Simulation summary

compound, space group, system, method, remark, result
As2 Ba1 Ge1 O8(100) surface, No. 12, "O termination above O and As, from the bulk band edges", r2SCAN, -, EA 5.2 eV
Cu4 K2 Se9 Y4(001) surface, No. 12, "Se termination above Y, Se and Cu, from the bulk band edges", HSE06, -, EA 3.4 eV
Be1 Ge1 N2, No. 33, "beryllium monovacancy, in equilibrium with the host's decomposition products", r²SCAN with HSE06 band edges, further charges may be stable, defect formation energy at the valence band maximum (q = +4) 4.73 eV; defect formation energy at the valence band maximum (q = +3) 4.45 eV; defect formation energy at the valence band maximum (q = +2) 4.51 eV; defect formation energy at the valence band maximum (q = +1) 5.01 eV; defect formation energy at the valence band maximum (q = 0) 5.88 eV; defect formation energy at the valence band maximum (q = -1) 7.16 eV
wurtzite gallium nitride, -, complex formed by oxygen on the nitrogen site and cadmium on the gallium site, HSE06, -, "complex binding energy (> 0 is attractive) for p-type limit, E_F = E_v 0.49 eV; complex binding energy (> 0 is attractive) for E_F = E_v + E_g/2 0.96 eV; complex binding energy (> 0 is attractive) for n-type limit, E_F = E_c 0.96 eV; complex binding energy (> 0 is attractive) for neutral pair from neutral constituents 3.69 eV"
ZnInPS, R3m, "O on P's site, in the growth that favours it most", r²SCAN with HSE06 band edges, further charges may be stable, formation energy with the Fermi level at midgap 0.90 eV
SrCaSe2, P4/nmm, "Tm on Ca's site, in the growth that favours it most", r²SCAN+rVV10 with HSE06 band edges, further charges may be stable, defect formation energy at the valence band maximum (q = +1) -2.49 eV; defect formation energy at the valence band maximum (q = 0) 0.46 eV
CuGa0.733Rh0.267O2, No. 166, randomly substituted solid solution, r2SCAN, -, volume 11 A^3/atom
Ca1 Co1 F6 Ni1(001) surface, No. 102, "2 F termination above Co, from the bulk band edges", r²SCAN+U, -, EA 2.3 eV
Cl3 N1 Pr4 S3(11-20) surface, No. 186, "Cl (out of PrSCl) termination above PrS (out of PrSCl) and Pr2NSCl, from the bulk band edges", r2SCAN, 4f levels left out, VBM depth below vacuum 6.0 eV
Ba4 Bi2 O1, No. 107, oxygen monovacancy, r²SCAN+rVV10 with HSE06 band edges, further charges may be stable, number of unpaired electrons (q = +2) 0.00; number of unpaired electrons (q = +1) 1
Fe3B4, Immm, "(001) surface, ending in Fe over B", r2SCAN, -, outward relaxation of surface Fe atoms relative to the slab center -0.05 Å
CeB2O4Cl, P-1, "(011) surface, ending in O over BO, from the bulk band edges", r²SCAN+U, -, VBM depth below vacuum 5.7 eV
SiGe, -, "Ar migration by the interstitial mechanism, ordered zinc-blende, charge 0", HSE06, -, three-dimensional diffusion barrier 1.44 eV
As3 Ca4, No. 55, "tin on the arsenic site, Wyckoff position 4f (0, 0.5, 0.12), growth conditions most favorable for the defect", r²SCAN+rVV10 with HSE06 band edges, further charges may be stable, defect formation energy at the valence band maximum (q = 0) 0.72 eV; defect formation energy at the valence band maximum (q = -1) 0.94 eV
Sc5Se7, C2/m, "(001) surface, ending in Se over Sc", r2SCAN, -, "mean surface energy γ 0.40 J m-2; average of the principal surface stresses (mean of both faces, tension positive) -0.6 N/m"
Cd4Te3Se, P-43m, "neutral Se vacancy, Se-rich", r²SCAN+rVV10, -, defect formation energy without geometry optimisation 3.90 eV; variation of the total magnetic moment 0.0 Bohr magnetons